Calculated properties

r²SCAN+rVV10 predicts that the reaction O-H* + O-Zn(OH)* → (O)2Zn* + H2O (condensation; following O-H* + ZnMe2 → O-ZnMe* + CH4 and then O-ZnMe* + H2O → O-Zn(OH)* + CH4; the grafted Zn is bonded to one O and one OH of the surface) on hydroxylated wurtzite ZnO(0001) surface with a bridging OH density of 5.6 nm⁻² (lateral cell area of 1.08 nm²) (remark: not checked against measurements; the polar slab has an unscreened field) has a reaction energy (to the separated products, at the best site found) of 1.88 eV. rev-vdW-DF2 predicts that an ordered monolayer of the thiol C4H10S (R-SH → RS* + ½ H2, R = butyl) on clean rhenium (0001) surface (molecular coverage 3.81 nm⁻², 1 per periodic cell) has a number of gauche bonds in the tails of 0 per cell, a mean number of bonds to the surface of 3 per molecule and a mean bond length from the molecule's S to the surface's Re of 2.39 Å. r²SCAN+rVV10 predicts that the reaction InMe3 → InMe2* + Me* (dissociative adsorption) on bare rutile TiO2(110) (lateral cell area of 1.15 nm²) (remark: sensitive to the slab's thickness) has a Bader charge of the reacting Ti atom at the transition state of 2.31 e, a Bader charge of the reacting O atom at the transition state of -1.17 e, a Bader charge of the reacting In atom at the transition state of 1.32 e and a Bader charge of the reacting C atom at the transition state of -0.50 e. HSE06-D3(BJ) on r²SCAN+rVV10 geometries gives one S atom on free-standing graphene with a four-atom hole (one C and its three neighbours) (remark: r2SCAN+rVV10 missed the one such barrier measured; bonds of the sheet break open; partly strain, at r2SCAN+rVV10's lattice constant) an energy relative to the free atom (at the transition state for passing through) of -5.20 eV and an energy relative to an adatom on the pristine sheet (at the transition state for passing through) of -4.67 eV. r²SCAN+rVV10 predicts that the reaction Sn* + PEt3(g) → Sn(PEt3)* at a top Sn atom (originally bonded to 6 F) on SnF4(001) (1.65 nm² cell) (remark: not checked against measurements; a state may be metastable) has a reaction energy of the ligand's uptake of -2.77 eV. HSE06 on r²SCAN geometries predicts that an O atom (bonded to 4 Zn; 3.52 Å from the defect) at an O vacancy with one H 2.9 Å away (charge -1; as H on metal; the missing O was bonded to 4 Zn; the metals nearest to the vacant site are Zn at 1.1 Å, Zn at 1.6 Å, Zn at 2.2 Å, Zn at 3.2 Å and Zn at 3.3 Å) in amorphous In-Ga-Zn oxide (In:Ga:Zn = 1:1:4) (remark: such values missed their lab check; a learned potential made the glass; metals trap two of the electrons, and in HSE06 such forms are almost never as stable as charge +1; includes a lasting rearrangement of the glass) has a quadrupole coupling C_Q of ¹⁷O of 4.05 MHz. RPBE on r²SCAN geometries gives iridium diffusion by exchange with a vacancy in TiSi2 (Cmcm) (on the Ti site, paired with a V_Ti, axes a < c < b, rich limits from the pure elements or spontaneous vacancy formation, competing phases ignored) (remark: the same calculation in r2SCAN missed its lab check; diffusion in real samples may be far faster) an activation energy of diffusion with equilibrium vacancies (Ti-rich) of 6.01 eV and an activation energy of diffusion with equilibrium vacancies (Si-rich) of 4.63 eV. r²SCAN on HSE06 geometries gives antimony incorporated on the lanthanum sublattice in hexagonal La2O3 (P-3m1) (charge -1, spin 1/2, about Cs symmetry, nucleus: La with 7 O at 2.33 to 2.79 Å, 3.93 Å from the atom with the most spin) (remark: this charge is never the stable one; the isotropic part lacks core polarization) an isotropic ¹³⁹La hyperfine coupling a of 10.2 MHz and an axial ¹³⁹La hyperfine coupling b (A∥ = a + 2b) of 1.81 MHz. HSE06 on r²SCAN geometries predicts that an O atom (bonded to 3 Ga; 3.71 Å from the defect) at interstitial H (charge -1; as H on metal; nearest metals In at 1.9 Å, In at 2.0 Å, Ga at 3.0 Å, Ga at 3.2 Å and In at 3.4 Å) in amorphous In-Ga-Zn oxide (In:Ga:Zn = 2:3:1) (remark: such values missed their lab check; a learned potential made the glass; the structure isn't a minimum in HSE06; usually not the lowest form at this charge) has a quadrupole coupling C_Q of ¹⁷O of 6.44 MHz. r²SCAN+rVV10 predicts that a lone ruthenium adatom on monolayer MoSe2 (remark: this method missed its lab check on barriers) has a hopping diffusion barrier in the easiest direction of 0.962 eV. r²SCAN ΔSCF on r²SCAN+rVV10 geometries gives an I atom (bonded to H, and to 3 Rh of the surface) of intact adsorbed HI on bare Rh(111) surface (adsorbed at a surface density of 1.01 × 10¹⁴ per cm²) (remark: its lab check passed, but had no case like this; at best metastable, as a reacted form is lower) a core-level I 3d5/2 binding energy (from the Fermi level, calibrated to one measured line) of 620.83 eV. HSE06 predicts that a vacant silicon site neighboring boron incorporated on the silicon sublattice in 3C-SiC (ground-state structure at each charge state q) (remark: the spin is unsure; not checked against measurements) has a relaxation volume (charge -1, Fermi level at the valence band top) of -3.0 Å³, a relaxation volume (charge -1, Fermi level at the conduction band bottom) of -2.6 Å³, a slope of the formation energy with tensile biaxial strain in the (001) plane (charge -1, Fermi level at the valence band top, minimum over orientations) of 30 meV/%, a slope of the formation energy with tensile biaxial strain in the (001) plane (charge -1, Fermi level at the valence band top, maximum over orientations) of 71 meV/%, a slope of the formation energy with tensile strain under uniaxial stress along [110] (charge -1, Fermi level at the valence band top, minimum over orientations) of 16 meV/% and a slope of the formation energy with tensile strain under uniaxial stress along [110] (charge -1, Fermi level at the valence band top, maximum over orientations) of 38 meV/%. transition-state theory with Eckart tunneling on r²SCAN-D4//ωB97X-D3(BJ) predicts that the gas-phase oxidative addition Rh(C2H4)2(acac) + CH3CH2I -> Rh(C2H4)2(C2H5)(acac)I (acac = acetylacetonate) (acac: acetylacetonate) (remark: the same calculation in ωB97M-V missed its lab check on rates; may be far slower at low pressure; backside and radical paths weren't searched) has a log10 of the rate constant in cm³ molecule⁻¹ s⁻¹ (100 °C, high-pressure limit) of -31.5, a log10 of the rate constant in cm³ molecule⁻¹ s⁻¹ (200 °C, high-pressure limit) of -28.0, a log10 of the rate constant in cm³ molecule⁻¹ s⁻¹ (300 °C, high-pressure limit) of -25.8 and a log10 of the rate constant in cm³ molecule⁻¹ s⁻¹ (400 °C, high-pressure limit) of -24.1. RPBE on rescaled r²SCAN geometries gives a free-standing 3.1 nm thick (0001) film of Pd2Al3 (P-3m1) (30 atomic layers, both faces Al-terminated and cut 1.02 Å above the next Pd layer, 300 K, current along [1-100]) (remark: not checked against measurements) a ballistic conductance per width (Fermi level shifted by -0.2 eV) of 22.8 G₀/nm, a ballistic conductance per width (Fermi level shifted by -0.1 eV) of 23.0 G₀/nm, a ballistic conductance per width (Fermi level shifted by +0.1 eV) of 20.2 G₀/nm and a ballistic conductance per width (Fermi level shifted by +0.2 eV) of 20.1 G₀/nm. r²SCAN gives an O atom (bonded to 2 Ga and 1 Zn; 3.61 Å from the defect) (the lower in coupling of 2 such) at an O vacancy (charge +2; the missing O was bonded to 4 Zn; nearest metals Zn at 2.2 Å, Zn at 2.6 Å, Zn at 2.8 Å, Ga at 3.1 Å and Zn at 3.3 Å) in a-Ga-Zn-O (cation ratio Ga:Zn = 1:2) (remark: such values missed their lab check; a learned potential made the glass; includes a lasting rearrangement of the glass; the sign means little, as η is near 1) a quadrupole coupling C_Q of ¹⁷O of -4.03 MHz and a field-gradient asymmetry η of 0.90. rev-vdW-DF2 gives an ordered monolayer of the amine C12H27N (R-NH2 → RNH2*, R = dodecyl) on bare rutile SnO2(110) (remark: this kind of calculation missed its lab check; sensitive to the slab's thickness; at one density or more, not every molecule is bonded to the surface) a packing density with the lowest energy per molecule (out of 2.33, 3.11 and 4.66) of 2.33 molecules/nm².